DFT results

TASK on r²SCAN geometries gives the β polymorph of Ga2O3 (C2/m) with 6.3×10²⁰ zirconium atoms per cm³ in place of 1.67% of its gallium atoms (ordered neutral dopants, site CN = 6 (O neighbors), undoped-host lattice (r2SCAN), w/o SOC) (remark: not checked against measurements) a mean height above the valence-band top of the Zr d level resonant with the conduction band of 5.78 eV, a lower edge of the resonant Zr d level in the CB with respect to the VBM of 5.49 eV, a top of the Zr-derived d level resonant in the conduction band, referenced to Ev of 5.98 eV, a Zr d-level occupancy (level in the CB) of 0.0 % and a fraction of the conduction-band Zr d level localized on Zr of 70 %.
HSE06 on r²SCAN geometries predicts that InGaZnO4 (R3m) with Zr on 11.1% of the Zn sites (1.4×10²¹ cm⁻³) (crystal with Ga and Zn in separate layers, periodic array of neutral dopants, at the undoped r2SCAN lattice, no spin-orbit coupling) (remark: not checked against measurements) has a mean height above the valence-band top of the Zr d level resonant with the conduction band of 6.23 eV, a lower edge of the resonant Zr d level in the CB with respect to the VBM of 6.17 eV, a top of the Zr-derived d level resonant in the conduction band, referenced to Ev of 6.37 eV, a Zr d-level occupancy (level in the CB) of 0.0 % and a fraction of the conduction-band Zr d level localized on Zr of 65 %.
r²SCAN gives the β polymorph of Ga2O3 (C2/m) with 9.5×10²⁰ zirconium atoms per cm³ in place of 2.5% of its gallium atoms (ordered neutral dopants, site CN = 6 (O neighbors), undoped-host lattice (r2SCAN), w/o SOC) (remark: not checked against measurements) a mean height above the valence-band top of the Zr d level resonant with the conduction band of 5.14 eV, a lower edge of the resonant Zr d level in the CB with respect to the VBM of 4.80 eV, a top of the Zr-derived d level resonant in the conduction band, referenced to Ev of 5.42 eV, a Zr d-level occupancy (level in the CB) of 0.0 % and a fraction of the conduction-band Zr d level localized on Zr of 66 %.
HSE06 on r²SCAN geometries gives SnO2 (P42/mnm) with Zr on 4.17% of the Sn sites (1.1×10²¹ cm⁻³) (periodic array of neutral dopants, at the undoped r2SCAN lattice, no spin-orbit coupling) (remark: not checked against measurements) a mean height above the valence-band top of the Zr d level resonant with the conduction band of 5.79 eV, a lower edge of the resonant Zr d level in the CB with respect to the VBM of 5.72 eV, a top of the Zr-derived d level resonant in the conduction band, referenced to Ev of 5.95 eV, a Zr d-level occupancy (level in the CB) of 0.0 % and a fraction of the conduction-band Zr d level localized on Zr of 51 %.